Compound & Space group & System & Functional & Remark & Result & experiment \\
\hline
trigonal BiPdBaO6 & P312 & - & MACE-MPA-0 (machine-learned potential) & - & lowest optical phonon at the zone centre (negative if imaginary) 73.24 cm⁻¹ & - \\
defect chalcopyrite zinc aluminum selenide & - & - & DFT-r2SCAN & - & mean lattice thermal conductivity at 300 K 9.021 W/(m K); lattice thermal conductivity across the c axis at 300 K 8.542 W/(m K); lattice thermal conductivity along the c axis at 300 K 9.978 W/(m K); mean lattice thermal conductivity at 300 K with a single isotope of each element 9.354 W/(m K) & - \\
orthorhombic CaSr2BaSe4 & Cmmm & (010) biaxial strain, ε = +0.75% & DFT-PBEsol & - & static dielectric constant 12.5 & - \\
AlB2-type niobium diboride & P6/mmm & - & vdW-DF3-opt2 & - & density of states within about 0.2 eV of the Fermi level 0.356 states/eV per atom; mean Fermi velocity 8.032 10⁵ m/s & - \\
BeCdZn2S4 & R3m & - & SevenNet-0 (machine-learned potential) & - & volume 20.1 Å³ per atom & - \\
cubic InHf3N & Pm-3m & - & MACE-MPA-0 (machine-learned potential) & without LO-TO splitting & highest zone-center phonon frequency 331 cm⁻¹ & - \\
monoclinic InLu2Sc6S3 & C2/m & - & DFT-r2SCAN & - & volume 22.1 Å³ per atom & - \\
tetragonal Ba4SbBiO & I4mm & - & mBEEF & - & formation energy -1.69 eV per atom & - \\
orthorhombic InZr2Mg & Cmmm & - & DFT-r2SCAN & - & density of states within about 0.4 eV of the Fermi level 0.779 states/eV per atom & - \\
hexagonal Be3Ca & P63/mmc & - & mBEEF & - & density of states within about 0.4 eV of the Fermi level 0.392 states/eV per atom & - \\
monoclinic GaCuTeSe & Cc & - & DFT-PBEsol & - & shear modulus (Hill average) 28.36 GPa; Young's modulus (Hill average) 73.93 GPa; highest zone-centre vibration of the computed cell 233.2 cm⁻¹; energy of mixing from CuGaSe2 and CuGaTe2 in the I-42d structure 11.36 meV/atom; Poisson's ratio (Hill average) 0.303; longitudinal speed of sound in a polycrystal 4.139 km/s & - \\
tetragonal In2AgZr & P4/mmm & - & DFT-HSE06 & - & volume 20.8 Å³ per atom & - \\
AlB2-type manganese diboride & P6/mmm & +1.5% [1-100] uniaxial strain, lateral dimensions fixed & DFT-PBEsol & - & density of states within about 0.4 eV of the Fermi level 0.267 states/eV per atom; highest zone-centre vibration of the computed cell 885.5 cm⁻¹; largest spin moment on one atom 2.169 μB; energy relative to the unstrained cell 3.051 meV/atom; uniaxial stress, positive in tension 8.745 GPa & unstrained MnB2 (P6/mmm): ordered moment = 2.6 μB (for Mn, 77 K) \\
VPd2Pt & P4/mmm & - & DFT-HSE06 & - & formation energy -0.53 eV per atom & - \\
CaPtN & P42/mmc & - & DFT-r2SCAN & - & resistivity from phonons at 300 K (in the basal plane) 3.344 μΩ cm; resistivity from phonons at 300 K (along c) 132.7 μΩ cm; electron-phonon coupling constant λ 0.112; electrons' mean free path at 300 K 29.55 nm & - \\
rhombohedral GST-124 & R3m & ε_biax = +2% in the (0001) plane, all other strains zero & HSE12s & - & computed band gap 0.38 eV & - \\